Simulation summary

Compound	Space group	Case	Method	Remark	Result
Ba4SrB3N6	Im-3m	neutral Ba vacancy, 28-atom cell	GGA-PBEsol	-	mean radial shift ⟨Δr⟩ of the defect's first neighbours (negative if inward) 0.201 Å; maximum change in position of a host atom 0.288 Å
La2Ir3RhGe4	P-4m2	neutral antisite Rh on the Ge sublattice (Rh_Ge) (site 1 of 3), 30-atom supercell	r²SCAN	-	near-Fermi-level density of states (DOS, window half-width ≈ 0.4 eV) 0.532 states/eV per atom
Zr2TiMoC4	C2/m	neutral antisite Zr on the Ti sublattice (Zr_Ti), 32-atom supercell, elemental reference states	r2SCAN+SOC	doubtful: it includes the strain energy of another functional's geometry	formation energy 0.19 eV
distrontium copper trioxide	Immm	substitutional Se on the O site (Se_O) (next to 2 Cu), on 1 of 15 sublattice sites	BLYP	-	near-Fermi-level density of states (DOS, window half-width ≈ 0.4 eV) 0.136 states/eV per atom
ZrCd	P4/nmm	(100) surface, 9.2 Å film	HSE06	-	near-Fermi-level density of states (DOS, window half-width ≈ 0.2 eV) 0.759 states/eV per atom
Hf3ZrBi2As2	P3m1	(11-20) surface, 3.9 Å film	r²SCAN	-	surface formation energy 0.90 J/m²
Zr2TaRh	P4/mmm	-	BEEF-vdW	-	near-Fermi-level density of states (DOS, window half-width ≈ 0.4 eV) 0.913 states/eV per atom
SrTa4O11	P6322	substitutional Mn on the Ta site (Mn_Ta) (site 2 of 2), on 1 of 8 sublattice sites	r2SCAN0	-	computed largest spacing between adjacent energy levels near the Fermi level 1.951 eV; computed gap between the highest occupied and lowest unoccupied levels 1.754 eV; net magnetic moment of the simulation cell (spin only) 2 μ_B; largest single-site spin moment (m_max) 2.432 μ_B
NaLiNb2Se4	P-3m1	-	SOGGA	-	computed E_g 0.48 eV
NbMo3Al2C2	P3m1	neutral C vacancy (next to 6 Mo), 32-atom cell	revTPSS	-	near-Fermi-level density of states (DOS, window half-width ≈ 0.4 eV) 0.460 states/eV per atom
Sc6Al2O	Fm-3m	substitutional N on the O site (N_O), on 1 of 4 sublattice sites	HSE06	-	near-Fermi-level density of states (DOS, window half-width ≈ 0.4 eV) 0.768 states/eV per atom
Zn2GeSiN4	Pm	neutral vacant Zn site (Va_Zn) (4-fold site), 32-atom supercell, elemental reference states	r2SCAN+rVV10+SOC	-	formation energy 4.64 eV